Calculated properties

formula & case & functional & remark & isotropic hyperfine coupling A_iso of the ⁷³Ge nucleus [MHz] & ⁷³Ge anisotropic hf coupling A_aniso (A∥ = A_iso + 2A_aniso) [MHz] \\
\hline
Ge-I & defect pair of phosphorus on a lattice site and a lattice vacancy, at the measured lattice, charge -2, spin 1/2, about Cs symmetry, nucleus: Ge with 4 Ge at 2.45 to 2.46 Å, 4.32 Å from the atom with the most spin, mean of 2 alike & PBEsol on HSE06 geometries & probably depends on the cell's size; sensitive to the k-mesh; the isotropic part lacks core polarization & -3.82 & -0.90 \\